Calculated properties

When cubic Zr2CN (space group Fd-3m) is calculated with LAK (remark: doubtful: it includes the strain energy of another functional's geometry), the ΔEf is -1.5 eV per atom.